Calculated properties

| crystal | space group | theory | calculated band gap [eV] |
|---|---|---|---|
| Bi2NiO6 | P-31m | r2SCAN+U | 0.29 |
| ZnAl2GeN4 | Pmn2_1 | DFT-HSE06 | 4.40 |